Simulation summary

Li (lithium), (0001) film, ~15 Å thick, outermost Li replaced by Mn by TASK -> DOS near EF (about ±0.2 eV) 0.541 states/eV per atom, spin polarisation of the electronic states near the Fermi level -32.39 %, maximum atom-resolved spin moment 4.344 μB
tetragonal PdCu₂ (I4/mmm, tetragonal) by DFT-LDA -> DOS near EF (about ±0.2 eV) 0.281 states/eV per atom, average band velocity magnitude at EF 8.407 10⁵ m/s